Calculated properties

Crystal; Functional; Remark; Result
tetragonal ZrSiSe(001)/cubic YN(100); r2SCAN+rVV10; this method failed a lab check: work of separation; work of separation 0.80 J/m²
α-MoB(001)/fluorite-type RaF2(110); r2SCAN+rVV10; -; "shortest distance across 2.17 Å; interface dipole 2.06 eV"
I4/mcm Ta2Ni(211) on P4mm BaTiO3(210); r2SCAN+rVV10; this method failed a lab check: work of separation; work of separation 2.36 J/m²
ScGa/3C-SiC(001); r²SCAN; -; interface energy 1.71 J/m²
orthorhombic Si2CN4(100)/trigonal GeO2(10-11); r2SCAN+rVV10 with HSE06 band edges; -; "valence offset (film less substrate) 2.03 eV; conduction offset (film less substrate) 2.36 eV"
trigonal SrZn2As2(0001)/trigonal Ac2O3(0001); r2SCAN+rVV10 with HSE06 band edges; -; "valence offset (film less substrate) 3.13 eV; conduction offset (film less substrate) -0.67 eV"
tetragonal AlGaAs2(100) [zincblende (110)]/zinc-blende BeTe(110); r2SCAN+rVV10 with dielectric-dependent hybrid r2SCAN band edges; not checked against measurements; "valence offset (film less substrate) 0.14 eV; conduction offset (film less substrate) -0.72 eV"
YSi/Si(001), with interfacial Te; r2SCAN with HSE06 band edges; this method failed its lab check; "electron barrier 0.38 eV; hole barrier 0.74 eV"